First-principles data

r2SCAN with half a core hole gives an O atom (neighbours Zn at 1.96 Å (which has 4 O), Ga at 2.03 Å (5 O), In at 2.13 Å (5 O), In at 2.29 Å (6 O); 2.71 Å from the defect) at an O vacancy (charge +2; the missing O was bonded to 1 In, 1 Ga and 2 Zn; nearest metals Zn at 2.2 Å, Zn at 2.4 Å, In at 2.4 Å, Ga at 3.0 Å and In at 3.6 Å) in am-InGaZnO4 (1 eV broadening, energy scale calibrated to ZnO's measured peak) (remark: not checked against measurements; a learned potential made the glass; includes a lasting rearrangement of the glass) an absolute height of the 1st of 3 peaks in the oxygen K-edge absorption spectrum of 1.17 Mb, a maximum cross-section σ_max of O K-edge absorption peak 2 of 3 of 0.65 Mb and a σ_abs at the 3rd of 3 O K-edge peaks of 0.74 Mb.